## 4H-SiC, Y_{Si}, 4H polytype, charge 0, spin 1/2, on the quasi-cubic site of Si, about Cs symmetry, nucleus: C with 3 Si at 1.81 to 1.83 Å and 1 Y at 2.20 Å, 3.77 Å from the atom with the most spin, mean of 2 alike
r²SCAN on HSE06 geometries results
remark: in a test radical the isotropic part was over 25% off the all-electron value
¹³C Fermi contact term a: 5.41 MHz
dipolar ¹³C hyperfine coupling constant T (A∥ = a_iso + 2T): 4.83 MHz